Relaxed structures from a DFT study of interstitial N at the perfect basal screw dislocation in GaN (P63mc)

They can include metastable forms and reference structures, such as a clean host or a free molecule. Learned potentials proposed many of the starting structures, and made any amorphous part.

The defect in the dipole's cell (Ga288N289, charge +1), relaxed in r2SCAN:
577
Lattice="16.6421 -15.5336 1.5917 16.5744 15.5336 -1.592 0 0 12.7345" pbc="T T T"
Ga 10.365 8.084 -0.665
N 23.271 7.444 -0.649
Ga 23.274 5.495 -0.55
N 12.206 7.457 -0.499
Ga 21.432 8.093 -0.497
N 21.436 10.044 -0.483
Ga 12.213 10.666 -0.518
N 21.433 4.875 -0.384
Ga 12.22 5.503 -0.432
N 17.741 7.456 -0.404
Ga 15.901 8.089 -0.408
N 15.903 10.04 -0.418
Ga 17.744 10.676 -0.399
N 15.907 4.864 -0.32
Ga 17.742 5.506 -0.321
N 17.742 12.626 -0.324
Ga 15.907 13.261 -0.307
N 12.204 2.264 -0.191
Ga 15.892 2.915 -0.152
Ga 21.389 2.93 -0.225
N 17.726 2.273 -0.14
N 15.923 -0.319 0.129
Ga 17.75 0.325 0.094
N 21.425 -0.328 0.17
Ga 12.237 0.318 0.18
Ga 23.214 0.349 0.215
N 3.864 2.272 0.212
N 17.762 -2.907 0.303
Ga 15.922 -2.269 0.294
Ga 29.794 2.928 0.282
N 12.242 -2.919 0.397
Ga 21.445 -2.28 0.378
N 10.428 -0.324 0.383
Ga 12.242 -4.863 0.511
Ga 10.411 -2.267 0.546
N 25.991 2.252 0.55
Ga 23.298 -4.858 0.607
N 23.288 -2.898 0.555
Ga 7.611 2.901 0.554
N 7.612 4.852 0.598
N 10.402 -5.496 0.685
Ga 26.045 5.505 0.742
N 27.011 -5.491 0.872
Ga 9.444 5.487 0.947
N 9.431 7.443 0.917
Ga 24.198 8.092 0.924
Ga 6.7 -4.843 0.96
N 6.691 -2.89 0.978
Ga 27.029 -2.284 0.97
N 24.214 4.863 1.04
N 27.066 -0.346 1.115
Ga 24.195 2.92 1.118
N 20.503 7.46 1.11
Ga 13.14 8.077 1.102
N 13.146 10.025 1.074
Ga 20.507 10.679 1.124
N 28.857 -2.919 1.173
Ga 4.855 -2.27 1.183
N 9.394 2.25 1.237
N 13.148 4.861 1.186
Ga 20.5 5.514 1.206
N 14.979 7.45 1.184
Ga 18.663 8.093 1.183
N 18.666 10.042 1.187
Ga 14.985 10.666 1.177
Ga 6.647 0.35 1.322
N 18.665 4.869 1.279
Ga 14.984 5.5 1.259
N 14.99 12.615 1.266
Ga 18.664 13.264 1.28
N 4.84 -0.319 1.396
Ga 28.866 0.314 1.414
N 20.465 2.271 1.396
Ga 13.135 2.913 1.391
Ga 18.639 2.92 1.434
N 32.561 -0.325 1.46
Ga 1.168 0.325 1.488
N 14.968 2.27 1.456
N 18.67 -0.322 1.712
Ga 14.993 0.321 1.703
Ga 20.487 0.332 1.714
N 15.031 -13.265 1.767
Ga 18.685 -12.615 1.765
N 13.171 -0.323 1.787
N 28.808 2.253 1.844
Ga 4.797 2.921 1.843
N 18.696 -10.665 1.924
N 15.002 -2.912 1.902
Ga 18.677 -2.273 1.887
N 24.287 -0.324 1.923
Ga 15.028 -10.025 1.958
Ga 20.534 -10.028 1.996
N 15.009 -8.08 2.012
Ga 18.691 -7.445 2.008
N 18.689 -5.495 1.99
Ga 15.005 -4.86 2.002
Ga 20.527 -4.866 2.044
N 20.516 -2.913 1.967
Ga 13.165 -2.272 1.961
Ga 9.445 0.32 1.965
N 6.594 2.243 2.023
N 13.191 -10.667 2.056
N 20.53 -8.079 2.079
Ga 13.169 -7.446 2.1
N 13.168 -5.501 2.099
Ga 26.988 2.895 2.138
N 24.231 -5.513 2.218
N 9.461 -2.906 2.182
Ga 24.233 -2.284 2.151
Ga 6.662 5.479 2.181
N 9.462 -8.086 2.296
Ga 24.229 -7.468 2.27
Ga 9.47 -4.855 2.288
N 26.986 4.832 2.293
Ga 26.068 -4.894 2.449
N 7.631 -5.49 2.531
N 26.053 -2.947 2.493
N 23.268 7.448 2.537
Ga 10.368 8.069 2.523
Ga 7.64 -2.254 2.56
Ga 26.047 0.277 2.649
N 10.389 4.853 2.583
Ga 23.265 5.5 2.635
N 12.21 7.448 2.69
Ga 21.43 8.095 2.689
N 21.435 10.045 2.702
Ga 12.228 10.634 2.666
N 3.926 -2.904 2.774
Ga 29.802 -2.286 2.793
N 7.687 -0.31 2.766
N 23.203 2.244 2.79
Ga 10.379 2.908 2.826
N 21.428 4.873 2.797
Ga 12.222 5.496 2.755
N 17.742 7.455 2.781
Ga 15.901 8.085 2.779
N 15.904 10.035 2.771
Ga 17.744 10.675 2.787
Ga 21.394 2.926 2.948
N 15.906 4.862 2.866
Ga 17.741 5.506 2.864
N 17.742 12.625 2.863
Ga 15.907 13.259 2.879
N 29.823 -0.338 2.968
Ga 3.91 0.336 3.038
N 12.206 2.265 2.995
N 17.722 2.272 3.047
Ga 15.889 2.914 3.034
N 2.087 -0.321 3.055
Ga 31.637 0.317 3.066
N 17.769 -13.263 3.341
N 15.915 -0.321 3.312
N 21.432 -0.331 3.34
Ga 17.738 0.324 3.277
Ga 15.945 -12.618 3.371
Ga 12.238 0.319 3.365
Ga 23.232 0.337 3.36
N 3.868 2.272 3.398
Ga 29.741 2.898 3.448
N 15.941 -10.672 3.536
Ga 17.778 -10.028 3.525
N 17.757 -2.911 3.487
Ga 15.919 -2.271 3.478
N 21.461 -10.662 3.59
N 17.769 -8.08 3.596
Ga 15.929 -7.445 3.604
N 15.927 -5.497 3.595
Ga 17.764 -4.86 3.574
N 12.242 -2.921 3.582
Ga 21.438 -2.286 3.553
N 10.429 -0.324 3.567
Ga 12.25 -10.041 3.67
N 12.234 -8.094 3.699
Ga 21.458 -7.458 3.685
N 21.455 -5.506 3.652
Ga 12.24 -4.867 3.696
N 23.274 -2.926 3.721
Ga 10.411 -2.267 3.73
N 25.979 2.161 3.738
Ga 7.612 2.901 3.741
N 23.298 -8.1 3.845
Ga 23.291 -4.883 3.783
N 7.613 4.853 3.786
Ga 10.396 -7.453 3.873
N 10.401 -5.504 3.87
Ga 26.041 5.462 3.922
N 27.016 -5.51 4.064
Ga 6.7 -4.846 4.144
Ga 27.05 -2.392 4.088
N 27.127 -0.452 4.089
Ga 9.445 5.488 4.135
N 9.432 7.446 4.108
Ga 24.202 8.086 4.107
N 6.691 -2.893 4.163
N 24.206 4.841 4.217
Ga 24.192 2.89 4.284
N 20.502 7.458 4.294
Ga 13.14 8.074 4.293
N 13.145 10.021 4.271
Ga 20.505 10.68 4.309
N 28.88 -2.956 4.352
Ga 4.855 -2.272 4.369
N 9.394 2.25 4.422
N 13.149 4.862 4.375
Ga 14.986 5.499 4.446
Ga 20.499 5.512 4.389
N 14.98 7.449 4.372
Ga 18.662 8.093 4.368
N 18.664 10.042 4.373
Ga 14.983 10.666 4.364
Ga 6.647 0.35 4.508
N 18.665 4.868 4.463
N 14.983 12.615 4.451
Ga 18.661 13.264 4.466
N 4.841 -0.321 4.583
N 32.55 -0.325 4.643
Ga 28.883 0.282 4.567
N 14.971 2.271 4.644
N 20.472 2.268 4.574
Ga 13.136 2.913 4.579
Ga 18.643 2.919 4.617
Ga 1.16 0.324 4.671
N 15.002 -13.27 4.942
N 18.662 -0.324 4.887
Ga 14.995 0.321 4.891
Ga 20.477 0.328 4.881
Ga 18.69 -12.616 4.951
N 13.172 -0.323 4.973
N 28.788 2.217 5.032
Ga 4.799 2.923 5.029
N 18.699 -10.666 5.109
Ga 15.012 -10.037 5.141
N 15.002 -2.914 5.088
N 20.513 -2.918 5.146
Ga 13.165 -2.272 5.145
Ga 18.675 -2.274 5.068
N 24.234 -0.366 5.062
Ga 9.446 0.321 5.149
N 13.172 -10.693 5.237
Ga 20.536 -10.029 5.182
N 15.002 -8.089 5.196
Ga 18.69 -7.445 5.192
N 18.688 -5.496 5.174
Ga 15.002 -4.863 5.186
Ga 20.526 -4.87 5.227
N 6.595 2.244 5.208
N 20.53 -8.081 5.266
Ga 13.161 -7.457 5.282
N 13.166 -5.509 5.282
Ga 24.198 -2.338 5.32
Ga 26.958 2.812 5.342
N 24.229 -5.513 5.402
N 9.462 -2.907 5.365
Ga 6.664 5.486 5.368
N 9.463 -8.116 5.48
Ga 24.23 -7.468 5.455
Ga 9.47 -4.855 5.471
Ga 26.053 -0.012 5.533
N 26.967 4.771 5.488
Ga 26.066 -4.894 5.634
N 7.634 -5.495 5.715
N 26.049 -2.933 5.658
Ga 7.64 -2.255 5.744
N 23.268 7.447 5.718
Ga 10.363 8.089 5.714
N 10.389 4.855 5.769
Ga 23.263 5.5 5.813
N 7.688 -0.311 5.95
Ga 12.22 5.504 5.942
N 12.204 7.458 5.88
Ga 21.43 8.094 5.872
N 21.435 10.044 5.885
Ga 12.219 10.655 5.851
N 3.923 -2.903 5.96
Ga 29.793 -2.285 5.979
N 23.219 2.245 5.98
Ga 10.379 2.91 6.011
N 21.429 4.869 5.98
N 17.741 7.455 5.967
Ga 15.901 8.089 5.965
N 15.899 10.04 5.96
Ga 17.74 10.677 5.973
N 17.732 12.628 6.049
Ga 21.402 2.922 6.126
N 15.91 4.863 6.054
Ga 17.745 5.505 6.051
Ga 15.896 13.263 6.065
N 2.08 -0.319 6.24
N 29.8 -0.337 6.158
Ga 3.905 0.337 6.223
Ga 31.618 0.317 6.248
N 12.205 2.265 6.18
N 17.734 2.272 6.235
Ga 15.897 2.913 6.221
N 17.763 -13.264 6.519
Ga 15.936 -12.621 6.542
N 15.925 -0.32 6.499
N 21.394 -0.336 6.497
Ga 12.238 0.319 6.55
Ga 17.753 0.324 6.466
Ga 23.183 0.331 6.511
N 3.864 2.273 6.581
Ga 29.759 2.916 6.611
N 15.939 -10.674 6.713
Ga 17.775 -10.029 6.706
N 17.762 -2.907 6.674
Ga 15.922 -2.27 6.662
Ga 21.432 -2.285 6.733
N 21.464 -10.659 6.776
N 17.768 -8.08 6.78
Ga 15.928 -7.445 6.783
N 15.929 -5.497 6.778
N 21.454 -5.503 6.837
Ga 17.766 -4.858 6.758
N 12.242 -2.921 6.765
N 10.429 -0.323 6.751
Ga 12.231 -10.06 6.85
N 12.225 -8.108 6.881
Ga 21.457 -7.455 6.871
Ga 12.239 -4.866 6.876
N 23.269 -2.934 6.907
Ga 10.411 -2.267 6.913
Ga 7.612 2.904 6.925
N 23.301 -8.089 7.035
Ga 10.393 -7.454 7.049
Ga 23.29 -4.883 6.972
N 7.614 4.856 6.97
N 10.4 -5.505 7.05
N 27.071 -0.426 7.134
N 25.943 2.216 7.129
Ga 26.037 5.481 7.099
N 27.005 -5.48 7.26
Ga 6.701 -4.848 7.327
N 6.691 -2.894 7.346
Ga 27.03 -2.346 7.278
Ga 9.444 5.495 7.318
N 9.43 7.453 7.292
Ga 24.2 8.085 7.291
N 24.199 4.872 7.403
N 28.857 -2.932 7.536
Ga 24.16 2.939 7.501
N 20.506 7.455 7.479
Ga 13.134 8.095 7.481
N 13.13 10.05 7.463
Ga 14.973 10.679 7.549
Ga 20.506 10.68 7.492
Ga 4.856 -2.271 7.551
N 9.393 2.25 7.605
N 13.148 4.864 7.558
N 18.674 4.866 7.649
Ga 14.983 5.504 7.629
Ga 20.51 5.507 7.578
N 14.972 7.457 7.555
Ga 18.666 8.092 7.552
N 18.666 10.043 7.556
N 14.957 12.634 7.639
Ga 18.66 13.266 7.647
Ga 28.812 0.339 7.741
Ga 6.647 0.351 7.69
N 4.84 -0.32 7.765
N 32.531 -0.321 7.829
N 14.971 2.271 7.825
N 20.5 2.269 7.769
Ga 13.137 2.915 7.761
Ga 18.662 2.916 7.805
Ga 1.149 0.325 7.855
N 15.007 -13.268 8.116
Ga 18.685 -12.615 8.132
N 18.687 -0.317 8.081
Ga 14.997 0.322 8.073
Ga 20.515 0.327 8.081
N 24.089 -0.351 8.152
N 13.174 -0.323 8.156
Ga 25.786 0.478 8.167
N 28.828 2.28 8.188
Ga 4.798 2.925 8.21
N 18.698 -10.665 8.291
Ga 15.017 -10.029 8.316
N 15.004 -2.912 8.271
N 20.524 -2.905 8.339
Ga 13.167 -2.272 8.328
Ga 18.683 -2.268 8.255
Ga 9.445 0.321 8.333
N 13.179 -10.675 8.409
Ga 20.535 -10.025 8.366
N 15.005 -8.082 8.377
Ga 18.691 -7.442 8.375
N 18.692 -5.491 8.358
Ga 15.004 -4.86 8.367
Ga 20.53 -4.859 8.414
N 6.593 2.244 8.39
N 20.531 -8.076 8.452
Ga 13.164 -7.45 8.455
N 13.167 -5.503 8.46
N 9.462 -2.907 8.547
Ga 24.203 -2.278 8.491
Ga 27.056 2.971 8.545
Ga 6.664 5.491 8.549
Ga 24.236 -7.444 8.644
N 24.242 -5.479 8.594
N 9.463 -8.102 8.657
Ga 9.47 -4.856 8.653
N 26.998 4.889 8.67
Ga 26.074 -4.828 8.837
N 7.633 -5.495 8.899
N 26.057 -2.831 8.874
Ga 7.64 -2.254 8.926
N 10.389 4.856 8.949
N 23.273 7.445 8.91
Ga 10.363 8.099 8.893
Ga 23.278 5.496 9.016
Ga 12.19 10.714 9.033
N 3.922 -2.902 9.142
N 7.687 -0.31 9.132
Ga 12.218 5.506 9.123
N 12.2 7.461 9.059
N 17.74 7.456 9.148
Ga 15.9 8.093 9.145
Ga 21.434 8.093 9.056
N 15.901 10.044 9.136
N 21.437 10.044 9.068
Ga 29.766 -2.253 9.161
N 23.261 2.245 9.201
Ga 10.379 2.911 9.193
N 15.908 4.866 9.234
N 21.443 4.863 9.172
Ga 17.744 5.506 9.231
Ga 17.741 10.679 9.154
N 17.732 12.631 9.229
Ga 15.896 13.269 9.244
N 29.734 -0.298 9.339
Ga 21.428 2.913 9.332
N 2.079 -0.317 9.419
Ga 3.904 0.338 9.403
Ga 31.594 0.324 9.427
N 12.204 2.264 9.362
N 17.731 2.273 9.412
Ga 15.896 2.916 9.401
Ga 17.754 0.326 9.648
N 17.76 -13.262 9.701
Ga 15.934 -12.618 9.722
N 15.927 -0.319 9.681
N 21.462 -0.315 9.719
Ga 12.238 0.319 9.732
Ga 15.924 -2.268 9.845
Ga 23.296 0.328 9.771
N 26.567 0.919 9.8
N 3.863 2.273 9.762
Ga 29.773 2.935 9.799
N 15.938 -10.67 9.893
Ga 17.776 -10.027 9.888
Ga 17.767 -4.855 9.941
N 12.243 -2.92 9.947
N 17.764 -2.905 9.856
Ga 21.45 -2.266 9.927
N 10.429 -0.324 9.934
N 21.465 -10.657 9.958
Ga 12.263 -10.012 10.028
N 17.768 -8.077 9.962
Ga 15.93 -7.441 9.965
N 15.929 -5.493 9.96
N 21.467 -5.489 10.021
N 12.24 -8.073 10.063
Ga 21.463 -7.444 10.053
Ga 12.241 -4.866 10.058
N 23.297 -2.879 10.106
Ga 10.411 -2.267 10.096
Ga 7.61 2.903 10.106
N 7.613 4.854 10.149
N 23.303 -8.084 10.215
Ga 10.396 -7.449 10.23
N 10.401 -5.5 10.233
Ga 23.301 -4.843 10.163
N 26.141 2.272 10.241
Ga 26.055 5.511 10.294
N 27.004 -5.471 10.435
Ga 6.701 -4.845 10.51
N 6.691 -2.892 10.528
Ga 26.97 -2.138 10.503
Ga 9.442 5.494 10.497
N 9.429 7.451 10.468
Ga 24.201 8.098 10.477
N 24.239 4.831 10.595
N 13.131 10.057 10.62
N 28.798 -2.842 10.722
Ga 4.856 -2.27 10.733
Ga 24.216 2.875 10.729
N 13.148 4.863 10.737
N 14.972 7.459 10.735
N 20.504 7.457 10.66
Ga 13.133 8.1 10.651
Ga 18.664 8.093 10.733
N 18.667 10.043 10.736
Ga 14.977 10.678 10.727
Ga 20.507 10.68 10.674
N 27.028 -0.04 10.818
N 9.393 2.25 10.787
N 18.669 4.868 10.83
Ga 14.982 5.506 10.809
Ga 20.504 5.509 10.756
N 14.971 12.628 10.816
Ga 18.662 13.266 10.828
N 4.84 -0.319 10.946
Ga 6.646 0.351 10.872
N 20.48 2.271 10.947
Ga 13.136 2.914 10.942
N 32.53 -0.315 11
Ga 1.15 0.327 11.033
Ga 28.912 0.388 11.005
N 14.97 2.271 11.006
Ga 18.65 2.919 10.983
N 15.011 -13.264 11.304
Ga 18.684 -12.614 11.314
N 13.173 -0.323 11.338
N 18.684 -0.318 11.262
Ga 14.996 0.322 11.255
Ga 20.507 0.332 11.26
Ga 18.684 -2.269 11.438
N 28.873 2.312 11.417
Ga 4.796 2.923 11.393
N 18.697 -10.664 11.473
Ga 15.026 -10.023 11.502
Ga 20.535 -10.024 11.547
N 18.693 -5.491 11.54
N 15.004 -2.909 11.453
N 20.525 -2.906 11.52
Ga 13.166 -2.272 11.511
N 24.275 -0.287 11.505
Ga 9.444 0.32 11.515
N 13.187 -10.658 11.591
N 15.01 -8.077 11.561
N 20.532 -8.074 11.631
Ga 13.172 -7.438 11.645
Ga 18.692 -7.442 11.558
N 13.169 -5.495 11.646
Ga 15.006 -4.857 11.551
Ga 20.531 -4.859 11.596
N 6.593 2.244 11.572
N 9.462 -2.905 11.731
Ga 24.229 -2.238 11.713
Ga 6.662 5.485 11.729
N 9.464 -8.081 11.847
Ga 24.235 -7.443 11.824
N 24.244 -5.48 11.774
Ga 9.472 -4.853 11.837
Ga 27.081 2.977 11.777
N 27.01 4.893 11.858
Ga 26.077 -4.824 12.005
N 7.633 -5.486 12.083
N 26.07 -2.847 12.055
Ga 7.64 -2.254 12.11
N 10.389 4.854 12.13
N 3.924 -2.903 12.324
Ga 29.782 -2.259 12.349
N 7.686 -0.31 12.315
Ga 25.984 0.378 12.416
N 23.195 2.253 12.378
Ga 10.378 2.909 12.375
N 2.08 -0.317 12.598
N 29.817 -0.316 12.551
Ga 3.906 0.337 12.585
Ga 31.64 0.324 12.63
N 17.763 -13.261 12.886
Ga 15.938 -12.617 12.911
N 15.939 -10.669 13.08
N 21.462 -10.659 13.14
Ga 17.777 -10.027 13.073
N 17.77 -8.078 13.145
N 15.929 -5.493 13.145
Ga 17.766 -4.857 13.124
Ga 12.275 -10.014 13.219
N 12.244 -8.074 13.248
Ga 15.932 -7.44 13.152
Ga 21.461 -7.449 13.235
N 21.463 -5.495 13.203
N 23.3 -8.093 13.392
Ga 10.401 -7.443 13.42
